1. wurtzite ZnO (P63mc), Ag on Zn's site next to a vacancy of Zn, charge -1: r2SCAN meta-GGA average net Bader charge of 2 zinc atoms at a distance of 3.4 Å from the defect centre 1.27 e, average net Bader charge of 3 zinc atoms at a distance of 3.8 Å from the defect centre 1.28 e, Bader charge on a single Zn atom at 4.2 Å from the defect centre 1.27 e, Bader charge on a single Zn atom at 4.3 Å from the defect centre 1.27 e, Bader charge on a single O atom at 5.8 Å from the defect centre -1.28 e